First-principles data

Calculations on a Ga atom (bonded to 4 O; 3.70 Å from the defect) at an O vacancy (charge +2; the missing O was bonded to 1 In and 2 Ga; nearest metals Ga at 2.1 Å, In at 2.3 Å, Ga at 3.1 Å, Ga at 3.5 Å and In at 3.6 Å) in non-crystalline In-Ga oxide of metal composition In:Ga = 1:5 with DFT (r2SCAN) (remark: such values missed their lab check; a learned potential made the glass) yield a quadrupole interaction constant C_Q of the ⁷¹Ga nucleus of 30.5 MHz and an electric field gradient asymmetry parameter of 0.78.